{"compound": "CsPbClBr₂", "space_group": "P4/mmm, #123", "method": "DFT (PBE)", "Voigt–Reuss–Hill shear modulus [GPa]": 8.50, "VRH-averaged elastic modulus E [GPa]": 22.30, "single-crystal elastic constant C11 [GPa]": 44.05, "single-crystal elastic constant C12 [GPa]": 6.65, "single-crystal elastic constant C13 [GPa]": 7.35}
{"compound": "RhPtCo3Al10", "space_group": "Pm", "method": "DFT (PBEsol)", "cell volume per atom [Å³/atom]": 15.6}